[PBEsol] digallium pentatelluride (Ga2Te5) [I4/m, #87]: cell volume per atom = 30.1 Å^3/atom